P63/mcm Zr5Ge3(0001) on P-3m1 La2O3(0001) by r2SCAN+rVV10 (remark: this method failed a lab check: work of separation) -> W$_{sep}$ 1.71 J/m2
magnesium germanide (110)/gallium antimonide (110) interface by r2SCAN+rVV10 with HSE06 band edges -> VBO (film − the substrate) 0.0222 eV, CBO (film − the substrate) -0.171 eV
Sc$_3$P (Cmcm, No. 63) by r2SCAN -> ΔE$_f$ -0.89 eV atom⁻¹
NiAl on GaP(001) by r2SCAN with HSE06 band edges (remark: this method failed a lab check: a barrier's change between two contacts on one III–V crystal; this method failed a lab check: a barrier's change between two nitrides or other such compounds on Si or Ge) -> n-type Schottky barrier 1.16 eV, p-type Schottky barrier 1.07 eV